formula	symmetry	system	functional	calculated smallest direct gap [eV]
Ge$_4$S$_2$SeTe	Cm	at 0.5 gigapascals	HSE06 hybrid DFT	0.508